DFT results

r²SCAN gives the (11-1) face of jervisite (NaScSi2O6) a surface energy of 1.01 J/m².
r2SCANh gives MgNi4O8 (R-3m, no. 166) a volume of 10.3 Å³ per atom.
r²SCAN predicts that Cu2BeSiS4 (I-42m) has a volume of 16.6 Å³ per atom.
r²SCAN predicts that CaGa2Ge2 (P-3m1) has a magnetic moment of 0.00 μB per atom.